Calculated properties

According to r2SCAN+rVV10, CaLa₄Y₃Se₈ (space group No. 166) has a formation energy of -2.2 eV per atom.

At the r2SCAN+rVV10 level, CsY₂InSe₄ (space group No. 187) shows a formation energy of -1.8 eV per atom.